With DFT-LDA, we obtain for Ti₂Zr₂C₃ (space group C2/m) (remark: doubtful: it includes the strain energy of another functional's geometry) a formation enthalpy of -0.89 eV atom⁻¹.

Calculations on Zr3Pt2NiGe3 (space group P3m1) (+0.5% biaxial strain in the (11-20) plane) with DFT (PBEsol) yield an average volume per atom of 18.4 Å³/atom.

With HSE06 hybrid DFT, we obtain for PbAl₂BaO₆ (space group R-3) an average volume per atom of 14.7 Å³/atom.

With DFT (PBEsol), we obtain for ZrCaSeO₆ (space group P312) (-1.6% (11-20) biaxial strain) a CBM effective mass of 0.54 m₀.